[r²SCAN] Ti2MnGa (space group #123): quadrupole coupling size (Mn) = 24.2 MHz, highest NQR line (Mn) = 7.25 MHz, field gradient Vzz (Ga) = -2.00 ×10²¹ V/m², field gradient's asymmetry (Ga) = 0.00, quadrupole coupling size (Ga) = 8.27 MHz, highest NQR line (Ga) = 4.13 MHz
[r²SCAN] EuPtGe (space group #198): quadrupole coupling size (Ge) = 39.8 MHz, highest NQR line (Ge) = 6.64 MHz
[r²SCAN] Li3LaBi2 (space group #164): quadrupole coupling size (Bi) = 33.5 MHz, highest NQR line (Bi) = 5.58 MHz
[r²SCAN] CaCo4P2 (space group #136): quadrupole coupling size (Co) = 24.2 MHz, highest NQR line (Co) = 4.75 MHz, field gradient Vzz (P) = 1.58 ×10²¹ V/m², field gradient's asymmetry (P) = 0.85
[r2SCAN+U] Cs2Mn(AsO4)(CO3) (space group #11): quadrupole coupling size (Mn) = 36.4 MHz, highest NQR line (Mn) = 10.5 MHz, field gradient Vzz (C) = 2.71 ×10²¹ V/m², field gradient's asymmetry (C) = 0.53, field gradient Vzz (As) = -10.3 ×10²¹ V/m², field gradient's asymmetry (As) = 0.43
[r²SCAN] LaHfGe (space group #139): quadrupole coupling size (Hf) = 448 MHz, highest NQR line (Hf) = 93.7 MHz, field gradient Vzz (Ge) = -0.18 ×10²¹ V/m², field gradient's asymmetry (Ge) = 0.00, quadrupole coupling size (Ge) = 0.834 MHz, highest NQR line (Ge) = 0.139 MHz
[r²SCAN] ordered Hf0.5Ti0.5Mn (space group #123): quadrupole coupling size (Ti) = 7.88 MHz, highest NQR line (Ti) = 1.69 MHz, field gradient Vzz (Mn) = 0.06 ×10²¹ V/m², field gradient's asymmetry (Mn) = 0.00, quadrupole coupling size (Mn) = 0.480 MHz, highest NQR line (Mn) = 0.144 MHz
[r2SCAN+U] Ba2FeTiO6 (space group #225): quadrupole coupling size (O) = 7.35 MHz, highest NQR line (O) = 2.20 MHz
[r²SCAN] Ti6MoBi2 (space group #189): quadrupole coupling size (Bi) = 154 MHz, highest NQR line (Bi) = 25.7 MHz
[r²SCAN] Ce3CuGeS7 (space group #173): quadrupole coupling size (Ge) = 9.16 MHz, highest NQR line (Ge) = 1.53 MHz
[r²SCAN] MgCo4Ge6 (space group #121): quadrupole coupling size (Co) = 33.4 MHz, highest NQR line (Co) = 7.00 MHz
[r2SCAN+U] Cs2CrPu3O12 (space group #12): quadrupole coupling size (Cr) = 8.26 MHz, highest NQR line (Cr) = 4.18 MHz
[r²SCAN] BaPtCuIn5 (space group Imm2): quadrupole coupling size (Cu) = 6.34 MHz, highest NQR line (Cu) = 3.27 MHz
[r²SCAN] Ni9GaAl2 (space group P4/mmm): quadrupole coupling size (Al) = 0.143 MHz, highest NQR line (Al) = 0.043 MHz
[r²SCAN] Co2Pd (space group #164): quadrupole coupling size (Pd) = 69.9 MHz, highest NQR line (Pd) = 21.0 MHz
[r2SCAN+U] Ba2LuCu3O6 (space group #123): quadrupole coupling size (Lu) = 166 MHz, highest NQR line (Lu) = 35.5 MHz
[r2SCAN+rVV10] pyridine iodine monochloride (space group #2): quadrupole coupling size (I) = 116 MHz, highest NQR line (I) = 34.6 MHz, field gradient Vzz (Cl) = 35.7 ×10²¹ V/m², field gradient's asymmetry (Cl) = 0.22, quadrupole coupling size (Cl) = 70.6 MHz, highest NQR line (Cl) = 35.6 MHz
[r²SCAN] SrNi4SbAs2 (space group #123): quadrupole coupling size (Ni) = 5.87 MHz, highest NQR line (Ni) = 3.28 MHz, field gradient Vzz (Sb) = 2.39 ×10²¹ V/m², field gradient's asymmetry (Sb) = 0.00, quadrupole coupling size (Sb) = 31.4 MHz, highest NQR line (Sb) = 9.42 MHz
[r²SCAN] scheelite-type dysprosium niobate: quadrupole coupling size (O) = 0.956 MHz, highest NQR line (O) = 0.285 MHz
[r2SCAN+rVV10] ZnHSe (space group #12): quadrupole coupling size (H) = 0.223 MHz, highest NQR line (H) = 0.168 MHz, field gradient Vzz (Se) = -3.23 ×10²¹ V/m², field gradient's asymmetry (Se) = 0.03
[r²SCAN] Sr2CoCuP2 (space group #187): quadrupole coupling size (Co) = 91.5 MHz, highest NQR line (Co) = 17.7 MHz, field gradient Vzz (Cu) = 13.0 ×10²¹ V/m², field gradient's asymmetry (Cu) = 0.01, quadrupole coupling size (Cu) = 69.3 MHz, highest NQR line (Cu) = 34.6 MHz
[r²SCAN] SrZrP2 (space group #160): quadrupole coupling size (Zr) = 10.5 MHz, highest NQR line (Zr) = 3.16 MHz
[r2SCAN+rVV10] Ba2Sb2Te (space group #139): quadrupole coupling size (Sb) = 670 MHz, highest NQR line (Sb) = 201 MHz, field gradient Vzz (Te) = 2.60 ×10²¹ V/m², field gradient's asymmetry (Te) = 0.00
[r²SCAN] Na3Sc2AlO6 (space group #12): quadrupole coupling size (Al) = 1.41 MHz, highest NQR line (Al) = 0.399 MHz
[r²SCAN] Bi2O2S (space group Pnnm): quadrupole coupling size (O) = 1.71 MHz, highest NQR line (O) = 0.468 MHz, field gradient Vzz (S) = -3.62 ×10²¹ V/m², field gradient's asymmetry (S) = 0.31, quadrupole coupling size (S) = 6.07 MHz, highest NQR line (S) = 3.08 MHz
[r2SCAN+rVV10] LiTl2NbS4 (space group #70): quadrupole coupling size (S) = 4.00 MHz, highest NQR line (S) = 2.20 MHz
[r²SCAN] Zr2Ru5GaB2 (space group #127): quadrupole coupling size (Ga) = 14.3 MHz, highest NQR line (Ga) = 7.13 MHz, field gradient Vzz (B) = 0.15 ×10²¹ V/m², field gradient's asymmetry (B) = 0.49, quadrupole coupling size (B) = 0.143 MHz, highest NQR line (B) = 0.074 MHz
[r²SCAN] La2Rh3CuP4 (space group #115): quadrupole coupling size (Cu) = 3.80 MHz, highest NQR line (Cu) = 1.90 MHz
[r²SCAN] ScMn2Ge2 (space group #139): quadrupole coupling size (Mn) = 11.9 MHz, highest NQR line (Mn) = 3.48 MHz, field gradient Vzz (Ge) = 4.21 ×10²¹ V/m², field gradient's asymmetry (Ge) = 0.14, quadrupole coupling size (Ge) = 20.0 MHz, highest NQR line (Ge) = 3.32 MHz
[r²SCAN] La6PdGe2 (space group P-62m): quadrupole coupling size (Ge) = 3.08 MHz, highest NQR line (Ge) = 0.513 MHz
[r2SCAN+U] SrNpIrO6 (space group P-31c): quadrupole coupling size (O) = 5.03 MHz, highest NQR line (O) = 1.42 MHz
[r2SCAN+U] Cs2Mn(SO4)2·6H2O (space group P21/c): quadrupole coupling size (Mn) = 19.3 MHz, highest NQR line (Mn) = 5.37 MHz, field gradient Vzz (S) = -0.66 ×10²¹ V/m², field gradient's asymmetry (S) = 0.85, quadrupole coupling size (S) = 1.10 MHz, highest NQR line (S) = 0.614 MHz